With ωB97X-D3(BJ), we obtain for gaseous ReI⁻ (sextet, anion of: rhenium monoiodide) a Hirshfeld partial charge on rhenium of -0.50 e, a Hirshfeld partial charge on iodine of -0.50 e, an unpaired spin population on rhenium from Hirshfeld analysis of 4.80 and an unpaired spin population on iodine from Hirshfeld analysis of 0.20.
Calculations on gaseous ReO2(OH)⁻ (doublet, anion of: hydroxodioxorhenium) with ωB97X-D3(BJ) yield a Hirshfeld partial charge on rhenium of 0.19 e, a Hirshfeld charge on each terminal O atom bonded to the central Re of -0.46 e, a Hirshfeld charge on the OH ligand of -0.28 e, an unpaired spin population on rhenium from Hirshfeld analysis of 0.84, a Hirshfeld spin on each terminal O bound directly to the central Re of 0.04 and an OH ligand Hirshfeld spin population of 0.08.
With ωB97X-D3(BJ), we obtain for gaseous ReO2H (name: hydridodioxorhenium) (remark: a ground state's spin is unsure) a Hirshfeld partial charge on rhenium of 0.69 e, a q_Hirshfeld per O atom of -0.31 e, a Hirshfeld partial charge on hydrogen of -0.07 e, an unpaired spin population on rhenium from Hirshfeld analysis of 1.83, a Hirshfeld spin density on each oxygen atom of 0.07 and an unpaired spin population on hydrogen from Hirshfeld analysis of 0.02.
Calculations on gaseous ReOF4⁺ (singlet, cation of: tetrafluorooxorhenium) with ωB97X-D3(BJ) yield a Hirshfeld partial charge on rhenium of 1.24 e, a Hirshfeld partial charge on oxygen of -0.03 e and a q_Hirshfeld per F atom of -0.05 e.
With ωB97X-D3(BJ), we obtain for gaseous ReOBr (name: bromooxorhenium) a Hirshfeld partial charge on rhenium of 0.35 e, a Hirshfeld partial charge on oxygen of -0.24 e, a Hirshfeld partial charge on bromine of -0.10 e, an unpaired spin population on rhenium from Hirshfeld analysis of 1.90, an unpaired spin population on oxygen from Hirshfeld analysis of 0.02 and an unpaired spin population on bromine from Hirshfeld analysis of 0.08.
With ωB97X-D3(BJ), we obtain for gaseous Re(OH)2⁺ (triplet, cation of: dihydroxorhenium) (remark: a ground state's spin is unsure) a Hirshfeld partial charge on rhenium of 0.81 e, a Hirshfeld charge per hydroxo ligand of 0.09 e, an unpaired spin population on rhenium from Hirshfeld analysis of 1.99 and a Hirshfeld spin density on each hydroxide ligand of 0.01.
With ωB97X-D3(BJ), we obtain for gaseous ReBr3⁻ (sextet, anion of: rhenium tribromide) a Hirshfeld partial charge on rhenium of 0.17 e, a q_Hirshfeld per Br atom of -0.39 e, an unpaired spin population on rhenium from Hirshfeld analysis of 4.28 and a Hirshfeld spin density on each bromine atom of 0.24.
With ωB97X-D3(BJ), we obtain for gaseous ReO2⁻ (triplet, anion of: rhenium dioxide) a Hirshfeld partial charge on rhenium of -0.07 e, a q_Hirshfeld per O atom of -0.47 e, an unpaired spin population on rhenium from Hirshfeld analysis of 1.91 and a Hirshfeld spin density on each oxygen atom of 0.04.
With ωB97X-D3(BJ), we obtain for gaseous ReO (name: rhenium monoxide) (remark: a ground state's spin is unsure; lacks the spin-orbit correction) a Hirshfeld partial charge on rhenium of 0.27 e, a Hirshfeld partial charge on oxygen of -0.27 e, an unpaired spin population on rhenium from Hirshfeld analysis of 2.89 and an unpaired spin population on oxygen from Hirshfeld analysis of 0.11.
With ωB97X-D3(BJ), we obtain for gaseous ReO2Br⁻ (doublet, anion of: bromodioxorhenium) a Hirshfeld partial charge on rhenium of 0.17 e, a q_Hirshfeld per O atom of -0.42 e, a Hirshfeld partial charge on bromine of -0.32 e, an unpaired spin population on rhenium from Hirshfeld analysis of 0.82, a Hirshfeld spin density on each oxygen atom of 0.04 and an unpaired spin population on bromine from Hirshfeld analysis of 0.10.
Calculations on gaseous Re(OH)2 (name: dihydroxorhenium) with ωB97X-D3(BJ) (remark: a ground state's spin is unsure) yield a Hirshfeld partial charge on rhenium of 0.28 e, a Hirshfeld charge per hydroxo ligand of -0.14 e, an unpaired spin population on rhenium from Hirshfeld analysis of 2.85 and a Hirshfeld spin density on each hydroxide ligand of 0.08.
With ωB97X-D3(BJ), we obtain for gaseous ReOF2 (name: difluorooxorhenium) a Hirshfeld partial charge on rhenium of 0.61 e, a Hirshfeld partial charge on oxygen of -0.23 e, a q_Hirshfeld per F atom of -0.19 e, an unpaired spin population on rhenium from Hirshfeld analysis of 0.90, an unpaired spin population on oxygen from Hirshfeld analysis of -0.04 and a Hirshfeld spin density on each fluorine atom of 0.07.